First-principles data

formula & symmetry & case & method & remark & result \\
\hline
the reaction SiCl3F* → SiCl3* + F* on Si-terminated ZrSi2(021) (axes c < a < b) & - & - & harmonic transition-state theory on optB88-vdW//rev-vdW-DF2 & the same calculation in rev-vdW-DF2 missed its lab check on barriers; a lower path, on which other bonds change too, may exist; DFT didn't follow the whole path & log10 of the forward rate constant in s⁻¹ (200 °C) 5.2; log10 of the forward rate constant in s⁻¹ (300 °C) 6.4; log10 of the forward rate constant in s⁻¹ (400 °C) 7.3; log10 of the backward rate constant in s⁻¹ (300 °C, per site at unit coverages) -1.8; log10 of the reaction probability per collision from the gas (300 °C) -6.0 \\
Pca2₁ Hf$_{0.5}$Zr$_{0.5}$O$_{2}$ with Sr on 3.12% and Ta on 6.25% of the cation sites & - & zero stress, single Zr$_{15}$Hf$_{14}$Ta$_{2}$SrO$_{64}$ SQS, homogeneous polarization switching via the tetragonal phase & DFT (PBEsol) & the same calculation in r2SCAN+rVV10 missed its lab check; real films switch at far lower fields & intrinsic coercive field from the path's steepest slope (forward) 13.1 MV/cm; intrinsic coercive field from the path's steepest slope (backward) 12.9 MV/cm \\
(101)-oriented alpha-cristobalite SiO$_{2}$ with 4.9 Q3 Si-OH surface sites per nm² & - & those unreacted O-H bonds that were held in place (6 per cell) around the step O-MoOCl3* + H2S → O-MoOCl2(SH)* + HCl (earlier: MoOCl4 binds at O-H and loses Cl as HCl), computational cell 1.6 nm² in area & finite-field PBEsol & not checked against measurements; the product may have lower forms; each bond is taken as a local mode & summed infrared intensity of their stretches (after the step, field normal to the surface) 307 km/mol \\
(OH + H)/Ge(100)-(2×1) with one pair on every dimer and all pairs oriented alike along the row & - & band of the Ge-O stretch of OH bonded to Ge (4 modes per cell) at the reacting site before the step O-H* + HfCl4 → O-HfCl3* + HCl, computational cell 1.3 nm² in area & r2SCAN+rVV10 & - & mean length of the stretching bonds 1.810 Å; Cartesian force constant between the bond's two atoms (along the bond) 18.8 eV/Å² \\
extra carbon atom in an interstitial position near the Al$_{2}$O$_{3}$/SiC(0001) boundary (4H polytype) & - & C-face (000$\bar{1}$) 4H-SiC/a-Al$_{2}$O$_{3}$ interface 2, 4.0 Å on the Al$_{2}$O$_{3}$ side, bonded to 1 Al + 2 O in the +2 state and to 5 Al in the -4 state & HSE06 hybrid DFT & one site in one model; this method missed its lab check & isotropic C-13 hyperfine coupling of the atom with the most spin (charge state +1) 38.7 MHz \\
a-InZnO (In:Zn = 1:1) & - & Zn atom (bonded to 4 O at 1.87 to 2.11 Å), sample 5, generated by quenching, no defect introduced & HSE06 on r2SCAN geometries & such values missed their lab check; a learned potential made the glass & quadrupole coupling C_Q of ⁶⁷Zn 31.8 MHz \\
clean (110)-oriented InP surface & - & reaction Mg(C5H5)2(g) → MgC5H5* + C5H5* (dissociative adsorption; MgC5H5 goes to the In atom and C5H5 to the P atom) at two top atoms that face each other across a trough (bare In and bare P), slab model with a 1.47 nm² lateral cell & HSE06-D3(BJ)//r2SCAN+rVV10 & not checked against measurements & adsorption energy before reaction (negative if bound) -1.34 eV; reaction energy (from the separated reactants to the product) -0.19 eV \\
RhSi & No. 62 & vacancy-mediated migration of iridium, substitutional on the Rh site, paired with a Rh vacancy, b < a < c setting & r2SCAN meta-GGA & - & Bader charge of Ir (at the transition state) -1.70 e; magnetic moment of Ir (at the transition state) 0 μB; relaxation volume (at the transition state) -0.4 Å³; shortest Ir-Si distance (at the transition state) 2.25 Å \\
antipolar orthorhombic (Pbca) HfO2 with Se on 3.12% of the anion sites & - & stress-free, Hf32O62Se2 cell & DFT-LDA & not checked against measurements & shortest edge of the pseudocubic cell 4.995 Å; middle edge of the pseudocubic cell 5.028 Å; longest edge of the pseudocubic cell 5.219 Å \\
gaseous GeMe3(OSiMe3) & - & name: trimethyl(trimethylsiloxy)germane & binary-encounter-Bethe (BEB) theory on G0W0 levels//ωB97X-D3(BJ) & not checked against measurements & electron energy at the peak of the ionization cross section 71 eV \\
clean W(110) surface & - & Cl atom (in Cl3W; bonded to W, and to 2 W of the surface) of the adsorbed product of the step WCl4* → WCl3* + Cl* (earlier: WCl5 dissociates at its bond to Cl), adsorbed at an areal density of 0.88/nm² & RPBE ΔSCF on r2SCAN+rVV10 geometries & not checked against measurements; the product may have lower forms & core-level Cl 2p3/2 binding-energy shift (relative to Cl bonded to H in gaseous HCl, after adding the adsorbate-free surface's work function) -3.18 eV \\
4H-SiC & No. 186 & silicon-site phosphorus neighboring carbon-site boron, 4H polytype, charge +1, spin 1/2, on the quasi-cubic site of C and the quasi-cubic site of Si, about C1 symmetry, nucleus: C with 4 Si at 1.89 to 1.91 Å, 3.07 Å from the atom with the most spin, mean of 2 alike & PBEsol on HSE06 geometries & - & isotropic ¹³C hyperfine coupling a 8.61 MHz; axial ¹³C hyperfine coupling b (A∥ = a + 2b) 8.89 MHz; net spin on the atom (in its Voronoi cell) 0.083 electrons \\
SiH$_{3}$CH$_{3}$* → CH$_{3}$* + SiH$_{3}$* on tetragonal MoSi$_{2}$(112) (Si-terminated) with 8.1 Cl/nm² preadsorbed & - & slab area 1.24 × 10⁻¹⁴ cm² per cell & RPBE//rev-vdW-DF2 & not checked against measurements; the surface itself rearranges; the layer rearranges into a higher form than its reference, and a lower one may exist; the layer has a lower arrangement that the search missed; may include a further rebuilding of the surface & reaction energy (each species adsorbed separately) 1.40 eV \\
Re on Zr's site in amorphous Cu50Zr50 & - & mean over sites & r2SCAN meta-GGA & a learned potential made the glass & Bader charge of Re -1.24 e; Bader volume of Re 23.8 Å³; magnetic moment of Re 0 μB; distance from Re to its nearest atom 2.72 Å \\
the reaction Al(CH3)3I* + Cu* → Al(CH3)2I* + Cu(CH3)* on Cu(111) & - & - & harmonic transition-state theory on rev-vdW-DF2 & this method missed its lab check on barriers; the path may rise further; only an estimate, as no saddle converged & log10 of the backward rate constant in s⁻¹ (300 °C, per site at unit coverages) 2.5 \\
Al(C2H5)3 adsorbed on Al-terminated γ-TiAl(110) precovered with 8.8 CH3 per nm² & - & slab area 1.37 × 10⁻¹⁴ cm² per cell & RPBE//rev-vdW-DF2 & the same calculation in rev-vdW-DF2 missed its lab check on clean surfaces; the surface itself rearranges; an adsorbed state may be short-lived; it may split as it lands; the layer has a lower arrangement that the search missed; the search may have missed a lower arrangement of the layer; may include a further rebuilding of the surface; the layer is metastable; it binds differently on the clean surface & change in adsorption energy from the clean surface (positive if weaker) 0.79 eV \\
GaF$_{3}$(01$\bar{1}$2) (6-fold coordinated site) & - & reaction Ga* + 3 F* + 2 HCOOH(g) → Ga vacancy + GaF(HCOO)2(g) + 2 HF(g) at a top Ga atom (originally bonded to 6 F), periodic surface cell, 2.01 nm² in area & rev-vdW-DF2//r2SCAN+rVV10 & r2SCAN+rVV10 missed its lab check on which materials etch & overall reaction energy per atom removed 3.16 eV \\
GaN & No. 186 & struck Ga lattice atom, wurtzite phase, 42.8 eV PKA bonded to 4 N, 192 atoms, T = 0 K, launched ~3° off [0001] and 3° off the vector to a bonded neighbor, aimed to miss the N atom 1.9 Å ahead by 0.1 Å, one MD run & RPBE on r2SCAN geometries & not checked against measurements & potential energy over the perfect crystal's (at the trajectory's highest frame) 31.60 eV \\
clean GaAs(001)-(2×4)β2 & - & reaction AsH2C(CH3)3(g) → AsHC(CH3)3* + H* (dissociative adsorption) at the two atoms of one dimer (bare As and bare As), dimer in the top layer, surface cell of 2.55 nm² & rev-vdW-DF2//r2SCAN+rVV10 & not checked against measurements & reaction energy (from the separated reactants to the product) 0.99 eV; reaction energy (from the separated reactants to the product, at the best site found) -0.63 eV \\
product complex of the gas-phase reaction MoOCl4 + Si(OH)3(Si(OH)3) → MoO(Si(OH)3)Cl3 + SiCl(OH)3 & - & singlet; second reactant: a molecular model of an oxygen vacancy, which is an Si-Si bond; surface modeled: silica & ωB97X-D3(BJ) & - & entropy at 298 K and 1 bar relative to the separated reactants -190.3 J/(mol K); Mo-O distance (additional bond between the two reactants) 2.40 Å; Mo-O Mayer bond order (additional bond between the two reactants) 0.22; Cl-Si distance (additional bond between the two reactants) 2.65 Å; Cl-Si Mayer bond order (additional bond between the two reactants) 0.24; total Hirshfeld charge on the first reactant's atoms -0.21 e \\
rhombohedral LaAlO3 & R-3c & In on Al's site & r2SCAN with HSE06 band edges + a polaron self-interaction correction & r2SCAN misplaces the host's 4f levels; the host's gap may be too narrow & transition level above valence band (+1/0) 0.55 eV; transition level below conduction band (+1/0) 4.77 eV \\
amorphous In-Ga-Zn-O (In:Ga:Zn = 1:2:1) & - & random O atom, undefected & LAK with a full core hole on r2SCAN geometries & such values missed their lab check; a learned potential made the glass & onset of the O K-edge absorption (where the cross-section reaches 0.25 Mb, with 1 eV broadening, calibrated to ZnO's measured peak, mean over 64 sites) 532.21 eV; onset of the O K-edge absorption (where the cross-section reaches 0.25 Mb, with 1 eV broadening, calibrated to ZnO's measured peak, lowest of 64 sites) 531.00 eV; onset of the O K-edge absorption (where the cross-section reaches 0.25 Mb, with 1 eV broadening, calibrated to ZnO's measured peak, highest of 64 sites) 533.10 eV; scatter (1σ) of the onset of the O K-edge absorption (over 64 sites) 0.47 eV; onset of the O K-edge absorption (where the cross-section reaches 0.25 Mb, with 1 eV broadening, calibrated to ZnO's measured peak, mean over the 6 sites where it's bonded to 2 Ga and 1 Zn) 532.56 eV; onset of the O K-edge absorption (where the cross-section reaches 0.25 Mb, with 1 eV broadening, calibrated to ZnO's measured peak, mean over the 3 sites where it's bonded to 3 Ga) 532.79 eV \\
amorphous In-Ga-Zn oxide (In:Ga:Zn = 3:1:1) & - & O atom (bonded to 1 In and 2 Ga; to 2 In and 2 Ga without the defect; 3.60 Å from the defect) at an O vacancy holding one H (charge +1; as H on metal; the missing O was bonded to 2 In and 2 Zn; nearest metals Zn at 1.7 Å, Zn at 1.8 Å, In at 2.5 Å, In at 2.7 Å and Zn at 3.6 Å) & r2SCAN meta-GGA & not checked against measurements; a learned potential made the glass; without the cell's charged background, about 0.2 eV higher per unit of positive charge; with the core hole its sign may differ & initial-state O 1s binding-energy shift (relative to its element's mean in the defect-free film) 0.56 eV; initial-state O 1s binding-energy shift (relative to the same atom without the defect) 0.00 eV \\
adsorbate-free CoO(100) & - & reaction CoCl2(py)2* + 2 H* (on O) → Co vacancy holding 2 H + CoCl2(py)2(g) (py = pyridine) at a top Co atom (originally bonded to 5 O), periodic surface cell, 1.42 nm² in area & HSE06-D3(BJ)//r2SCAN+rVV10 & not checked against measurements; a state may be metastable; a structure isn't fully relaxed & desorption energy of the etch product 2.61 eV \\